DFT results

Formula  Case  Method  Remark  Result
the gas-phase reaction RuCp(dmpd) + H2 → Ru(dmpd)H + CpH  dmpd: 2,4-dimethylpentadienyl  CCSD(T)//PBE0-D3(BJ)  not checked against measurements  298 K reaction enthalpy 308.1 kJ mol⁻¹
the gas-phase reaction O2 → 2 O  -  r2SCAN+rVV10//PBE0-D3(BJ)  not checked against measurements  ΔHr(T = 298 K) 538.8 kJ mol⁻¹
gas-phase reaction ScH3 + NH3 → ScH2(NH2) + H2  -  r2SCAN-D4//PBE0-D3(BJ)  not checked against measurements  298 K reaction enthalpy -128.7 kJ mol⁻¹
gas-phase reaction Al(tBu)3 + HF → Al(tBu)2F + isobutane  -  ωB97M-V//PBE0-D3(BJ)  -  298 K reaction enthalpy -220.6 kJ mol⁻¹; ΔGr at 298 K and 1 bar -235 kJ mol⁻¹; ΔGr at 500 K and 1 bar -245 kJ mol⁻¹; ΔGr at 700 K and 1 bar -253 kJ mol⁻¹
gas-phase reaction cyclo[C(CHCH2)CHCHCHCHCH] → cyclo[C(CCH)CHCHCHCHCH] + H2  -  r2SCAN+rVV10//PBE0-D3(BJ)  not checked against measurements  ΔHr(T = 298 K) 182.7 kJ mol⁻¹
gas-phase reaction CoH(PF3)4 → CoH(PF3)3 + PF3  -  CCSD(T)//PBE0-D3(BJ)  the same calculation in ωB97M-V missed its lab check  ΔHr(T = 298 K) 205.5 kJ mol⁻¹
the gas-phase reaction cyclo[C(CCH)CHCHCHCHCH] → cyclo[C(CCH)CHCCCHCH] + H2  -  r2SCAN-D4//PBE0-D3(BJ)  not checked against measurements  ΔHr(T = 298 K) 398.0 kJ mol⁻¹
the gas-phase ligand exchange HfI4 + Al(CH3)2Cl → HfClI3 + Al(CH3)2I  -  ωB97M-V//ωB97X-D3(BJ)  not checked against measurements  ΔHr(T = 298 K) -3.9 kJ mol⁻¹; Gibbs free energy change for the reaction at 100 °C and 1 bar -10.5 kJ mol⁻¹; Gibbs free energy change for the reaction at 200 °C and 1 bar -12.5 kJ mol⁻¹; Gibbs free energy change for the reaction at 300 °C and 1 bar -14.4 kJ mol⁻¹; Gibbs free energy change for the reaction at 400 °C and 1 bar -16.5 kJ mol⁻¹
gas-phase oxidative addition of SiH₂Cl₂ to Pt(CH₃)₂ to form PtH(SiHCl₂)(CH₃)₂  -  PW6B95-D3(BJ)//ωB97X-D3(BJ)  the same calculation in ωB97M-V missed its lab check on transition metals' reaction enthalpies; a species has a lower, rearranged form; the bond is only partly broken in the product  ΔHr(T = 298 K) -101.4 kJ mol⁻¹
gas-phase reaction Si(nPr)(OMe)3 + H2O → Si(nPr)(OH)(OMe)2 + MeOH  -  ωB97M-V//PBE0-D3(BJ) in PySCF  not checked against measurements  298 K reaction enthalpy 1.6 kJ mol⁻¹
homogeneous gas reaction MoO₂Br₂ + N₂H₄ → MoO(NH₂NH)(OH)Br₂ (addition route)  -  PW6B95-D3(BJ)//ωB97X-D3(BJ)  not checked against measurements  ΔHr(T = 298 K) -48.0 kJ mol⁻¹
the gas-phase ligand exchange Rh(CH2CHCH2)(CO)2 + AlH3 → RhH(CO)2 + AlH2(CH2CHCH2)  -  PW6B95-D3(BJ)//ωB97X-D3(BJ)  not checked against measurements  ΔHr(T = 298 K) 84.2 kJ mol⁻¹
gas-phase reaction PH2(NEtMe) → PH3 + MeN=CHMe  -  PBE0-D3(BJ)  not checked against measurements  298 K reaction enthalpy 66.1 kJ mol⁻¹; reaction entropy ΔSr (298 K, 1 bar) 155 J/(mol K)
gas-phase oxidative addition RhCp + Si2H6 → Rh(SiH3)2Cp  -  PBE0-D3(BJ)//ωB97X-D3(BJ)  the same calculation in ωB97M-V missed its lab check on transition metals' reaction enthalpies  ΔHr(T = 298 K) -212.0 kJ mol⁻¹
gas-phase reaction AlH2Cl → AlH2 + Cl  -  rev-vdW-DF2//PBE0-D3(BJ)  not checked against measurements  ΔHr(T = 298 K) 486.1 kJ mol⁻¹
gas-phase reaction Al(N(CH3)2)2Cp → Al(N(CH3)2)2 + Cp  -  r2SCAN-D4//PBE0-D3(BJ)  not checked against measurements  ΔHr(T = 298 K) 301.0 kJ mol⁻¹
gas-phase reaction Al(N(CH3)2)2(acac) → Al(N(CH3)2)(acac) + N(CH3)2  acac: acetylacetonate  ωB97M-V//PBE0-D3(BJ)  not checked against measurements  ΔHr(T = 298 K) 364.9 kJ mol⁻¹
gas-phase reaction PH2(nPr) → PH3 + propene  -  ωB97M(2)//PBE0-D3(BJ)  not checked against measurements  298 K reaction enthalpy 91.6 kJ mol⁻¹
gas-phase reaction WF4 + SiH4 → WHF3 + SiH3F  -  CCSD(T)//PBE0-D3(BJ)  not checked against measurements  298 K reaction enthalpy 5.1 kJ mol⁻¹
gas-phase reaction Al(Me-amd)(C2H5)2 → Al(Me-amd)(C2H5)(CH2) + CH3  Me-amd: N,N'-dimethylacetamidinate  r2SCAN-D4//PBE0-D3(BJ)  not checked against measurements  ΔHr(T = 298 K) 315.7 kJ mol⁻¹
gas-phase reaction MoOF4 + SiH3OH → Mo(OSiH3)(OH)F4  second reactant: a molecular model of a lone silanol, in its smallest model; surface modeled: silica  CCSD(T)//ωB97X-D3(BJ)  not checked against measurements  ΔHr(T = 298 K) 33.0 kJ mol⁻¹
protonolysis reaction WF₆(g) + N₂H₄(g) → W(NH₂NH)F₅(g) + HF(g)  -  ωB97M-V//ωB97X-D3(BJ)  this method missed its lab check on transition metals' reaction enthalpies  ΔHr(T = 298 K) 10.3 kJ mol⁻¹; Gibbs free energy change for the reaction at 100 °C and 1 bar 12.9 kJ mol⁻¹; Gibbs free energy change for the reaction at 200 °C and 1 bar 13.5 kJ mol⁻¹; Gibbs free energy change for the reaction at 300 °C and 1 bar 13.8 kJ mol⁻¹; Gibbs free energy change for the reaction at 400 °C and 1 bar 14.0 kJ mol⁻¹
gas-phase protolysis Ru(C2H5)Cp(CO)2 + H2O2 → Ru(OOH)Cp(CO)2 + C2H6  -  PBE0-D3(BJ)//ωB97X-D3(BJ)  the same calculation in ωB97M-V missed its lab check on transition metals' reaction enthalpies  ΔHr(T = 298 K) -12.7 kJ mol⁻¹
gas-phase reaction C2H6 → C2H4 + H2  -  RPBE//PBE0-D3(BJ)  not checked against measurements  ΔHr(T = 298 K) 126.4 kJ mol⁻¹